DFT results

## rubidium zinc indium bromide RbZn2InBr6 in #15
r2SCAN+rVV10 results
energy above hull: 37 meV/atom
cohesive energy: 2.71 eV/atom
density: 4.14 g/cm³

## Sc4PdCu2Ag in R-3m
r2SCAN meta-GGA results
width of hyperbolic range: 0.00 eV
mean interband ε2 from 800 to 2500 nm: 16

## Sc5SiTe5 in #12
r2SCAN+rVV10 results
field gradient Vzz (Si): 1.92 ×10²¹ V/m²
field gradient's asymmetry (Si): 0.19

## Ti2IrAu in P4/mmm
r2SCAN meta-GGA results
reflectance (450 nm): 48 %
reflectance (550 nm): 50 %
reflectance (633 nm): 52 %
reflectance (650 nm): 52 %